At the PBEsol on HSE06 geometries level, Ni at an interstitial site (Ni(i)) in 4H-silicon carbide (P63mc, No. 186) (4H polytype, charge +1, spin 1/2, about Cs symmetry, nucleus: C with 4 Si at 1.88 to 1.89 Å, 4.74 Å from the atom with the most spin, mean of 2 alike) shows an isotropic ¹³C hyperfine coupling a of 2.67 MHz, an axial ¹³C hyperfine coupling b (A∥ = a + 2b) of 3.50 MHz and a net spin on the atom (in its Voronoi cell) of 0.030 electrons.